Calculated properties

- CoPtNi (P3m1, #156): EAM (force field) C44 53.83 GPa, Poisson's ratio (Hill) 0.360, longitudinal acoustic velocity (polycrystalline average) 4.317 km/s, polycrystalline transverse sound velocity 2.019 km/s, elastic Debye temperature θD 293.9 K
- In3Ga2P2As3 (R3m, #160): PET-OMat-S (machine-learned potential) C44 26.83 GPa, Poisson's ratio (Hill) 0.271, Vickers hardness HV from an empirical formula 4.477 GPa, longitudinal acoustic velocity (polycrystalline average) 4.383 km/s, polycrystalline transverse sound velocity 2.458 km/s, elastic Debye temperature θD 274.6 K
- Cs4RbCa2As3 (I4/mmm): PET-MAD-S 1.6+D3(BJ) (machine-learned potential) C44 10.14 GPa, maximum zone-centre phonon frequency ω_max of the modelled cell 192.4 cm⁻¹, ΔE_mix vs. I4/mmm Rb5Ca2As3 and I4/mmm Cs5Ca2As3 7.292 meV atom⁻¹, Poisson's ratio (Hill) 0.247, longitudinal acoustic velocity (polycrystalline average) 3.096 km/s, polycrystalline transverse sound velocity 1.794 km/s
- Ga2Al2As3Sb (R3m, #160): GGA-PBEsol C44 33.15 GPa